Simulation summary

Task: estimate the LAK on r2SCAN geometries result for an In atom (neighbours O at 2.03, 2.15, 2.24, 2.35 and 2.53 Å; H at 1.88 Å; nearest metal Zn at 3.10 Å; 1.86 Å from the defect) at an O vacancy holding one H (charge +1; as H on metal; the missing O was bonded to 2 In and 1 Ga; nearest metals In at 1.9 Å, In at 2.1 Å, Ga at 2.8 Å, Zn at 3.3 Å and Ga at 3.4 Å) in amorphous In-Ga-Zn-O (In:Ga:Zn = 1:3:2) (remark: such values missed their lab check, which had only other elements; a learned potential made the glass).
Answer: quadrupole coupling C_Q of ¹¹⁵In -266 MHz and field-gradient asymmetry η 0.42

Task: estimate the PBE0-D3(BJ)//ωB97X-D3(BJ) result for the gas-phase ligand exchange NiCl2 + Zn(C2H5)2 → Ni(C2H5)Cl + Zn(C2H5)Cl (remark: not checked against measurements).
Answer: reaction enthalpy at 298 K -13.2 kJ/mol

Q: What does r2SCAN give for H-substituted O site in an a-ZrO2 stack with TiN(001) electrodes on both sides and 5.2 more O per square nanometre (1.9 Å from the electrode's outer plane at interface 1, at a site bonded to 1 Ti + 2 Zr, 8.6×10¹³ per cm²) (remark: one site in one model; includes a wider rearrangement of the stack; only its sign was checked against measurements)?
A: The shift of the electron barrier (positive if the effective work function rises) is -0.14 eV.

Q: What does PBEsol give for the band of the Si-O stretch of OH bonded to Si (mixed with the bend of OH bonded to Si; motion of the slab's own bonds; the higher in wavenumber of 2 such; one mode per cell) at the reacting site before the step O-H* + O-Hf(NEtMe)3* → (O)2Hf(NEtMe)2* + HNEtMe (earlier: Hf(NEtMe)4 binds at O-H and loses NEtMe as HNEtMe) on amorphous SiO2 with 4.1 OH per nm² (1.5 nm² cell) (remark: such values missed their lab check in r2SCAN+rVV10; one small patch, and a learned potential made the glass)?
A: The harmonic wavenumber is 945 cm-1.

Task: estimate the HSE06 on r2SCAN geometries result for an O atom (bonded to 3 Ga at 1.85 to 1.94 Å) in non-crystalline Ga2O3 (defect-free, quenched sample 6) (remark: such values missed their lab check; a learned potential made the glass).
Answer: quadrupole coupling C_Q of ¹⁷O 4.43 MHz

Q: What does B3LYP-D4/C-PCM give for transition state 2 of the aqueous-phase Hf(OH)F2-OHf(OH)3 + HF reaction (Hf–O scission, cluster model of HfO2) (3 further explicit waters, etchant at 1 mol/L, a path on which the metal first binds the new group; at this point: Hf-O breaks)?
A: The Hf-O distance (bond to the leaving group) is 3.250 Å and the magnitude of the imaginary frequency is 82 cm-1.

Task: estimate the r2SCAN with half a core hole result for an O atom (neighbours Ga at 1.79 Å (which has 4 O), In at 2.02 Å (5 O), In at 2.12 Å (6 O)) in amorphous In-Ga mixed oxide with a molar In-to-Ga ratio of 1:2 (defect-free, quenched sample 3, 1 eV broadening, energy scale calibrated to ZnO's measured peak) (remark: not checked against measurements; a learned potential made the glass).
Answer: peak cross-section of the O K-edge absorption (1st of 3 peaks) 0.89 Mb, peak cross-section of the O K-edge absorption (2nd of 3 peaks) 0.81 Mb and peak cross-section of the O K-edge absorption (3rd of 3 peaks) 1.08 Mb

Task: estimate the DD-r2SCAN result for a Ti–vacancy defect pair (Ti_Si–V_N) in β-Si3N4 (on the N site with 3 Si neighbours at a mean 1.73 Å, net spin 0 μB at charge +1 and 1 μB at charge 0) (remark: such values missed their lab check).
Answer: emission width at 0 K (electron capture at charge +1) 0.56 eV and emission width at 0 K (hole capture at charge 0) 0.56 eV

Q: What does ωB97X-D3(BJ) give for the transition state of the gas-phase reaction HfCp2Cl2 + Si(OSiH3)3 → HfCp2Cl + SiCl(OSiH3)3 (doublet path; second reactant: a molecular model of an E′ centre, which is a threefold Si with an unpaired electron; surface modeled: silica)?
A: The Hf-Cl distance (breaking bond) is 2.43 Å, the Hf-Cl Mayer bond order (breaking bond) is 0.82, the Si-Cl distance (forming bond) is 2.56 Å and the Si-Cl Mayer bond order (forming bond) is 0.39.

Task: estimate the r2SCAN molecular dynamics result for one impact of a neutral 25 eV C atom on bare monoclinic HfO2(-111) (incident along the normal, on a line that passes 0.80 Å from O 1.2 Å below the top and 1.59 Å from Hf 1.2 Å below the top, slab at 0 K) (remark: not checked against measurements; one trajectory, not a mean).
Answer: relaxed depth of the C that stays (below the host's highest atom, negative above it) 0.3 Å, number of the slab's bonds left broken (between the atoms that remain, after relaxing) 1 and number of new bonds in the slab (between the atoms that remain, after relaxing) 0.00

Task: estimate the optB86b-vdW on r2SCAN geometries result for Mg migration by the interstitial mechanism in NbSi2 (space group P6222) (remark: not checked against measurements).
Answer: migration barrier (along [001]) 0.96 eV, migration barrier (in all three dimensions) 1.12 eV and solution energy at the highest saddle (against bulk Mg) 5.30 eV

Task: estimate the HSE06 ΔSCF on r2SCAN geometries result for an O atom (of a hydroxyl; neighbours In at 2.17 Å (which has 5 O), Zn at 2.18 Å (5 O), In at 2.36 Å (5 O); H at 0.985 Å; 0.98 Å from the defect) at interstitial H (charge -1; as a hydroxyl; nearest metals Zn at 2.5 Å, Zn at 2.5 Å, In at 2.6 Å, In at 2.9 Å and In at 3.1 Å) in amorphous In-Zn mixed oxide with a molar In-to-Zn ratio of 1:1 (remark: a learned potential made the glass; it may ionize in a larger cell; metals trap two of the electrons, and in HSE06 such forms are almost never as stable as charge +1; includes a lasting rearrangement of the glass; without the cell's charged background, about 0.2 eV higher per unit of positive charge).
Answer: core-level O 1s binding-energy shift (relative to its element's mean in the defect-free film) 1.53 eV